Computed values

We ran TM on the (001) yttrium disulfide surface [P21/c] (3.9 Å film) and found that its calculated electronic band gap is 2.7 eV.

We ran DFT-HSE06 on the (110) Mg2Sc2MnS6 surface [C2/m] (10.4 Å film) and found that its calculated electronic band gap is 2.5 eV.

When the (11-20) surface of CdHgS2 [P3m1] (4.1 Å film) is calculated with HSE12s, the calculated electronic band gap is 2.8 eV.

We ran DFT-HSE06 on CdTiAlGa [Pmm2] and found that its calculated electronic band gap is 0.0 eV.

When the (101) Ru2PtAl3 surface [P4/mmm] (11.4 Å film) is calculated with DFT-PBEsol, the calculated electronic band gap is 0.0 eV.

We ran DFT-r2SCAN on the (001) GaAl2PAs2 surface [Immm] (5.7 Å film) and found that its calculated electronic band gap is 0.0 eV.

We ran rVV10 on a sheet of Te2Se [R3m] (1 layer) and found that its calculated electronic band gap is 0.7 eV.

We ran DFT-r2SCAN on Ba2CuAg3O4 [C2/m] and found that its calculated electronic band gap is 2.0 eV.

We ran DFT-HSE06 on CoNi3Cu2 [Pmn21] and found that its calculated electronic band gap is 0.0 eV.

When barite-type barium chromate is calculated with HSEsol, the calculated electronic band gap is 4.5 eV. When BaCrO4 (Pnma) is measured, the band gap is 2.6 eV.

We ran DFT-r2SCAN on AgCuO2 [P21/c] (remark: doubtful: the gap is so narrow that the bands may be crossed or inverted) and found that its calculated electronic band gap is 0.1 eV.

We ran DFT-HSE06 on a (10-10) film of MoVC2 (about 10 Å thick, with B for the outermost C) and found that its calculated electronic band gap is 0.0 eV.

When the (110) surface of FeRh2Al3 [P4/mmm] (4.1 Å film) is calculated with DFT-r2SCAN, the calculated electronic band gap is 0.0 eV.

We ran DFT-HSE06 on the (10-10) Sc3As2S surface [P-3m1] (13.1 Å film) and found that its calculated electronic band gap is 0.0 eV.

When CaPd2In7 [I4/mmm] is calculated with HSE12, the calculated electronic band gap is 0.0 eV.

We ran DFT-HSE06 on the (001) Au8ZnAl2 surface [P-1] (6.6 Å film) and found that its calculated electronic band gap is 0.0 eV.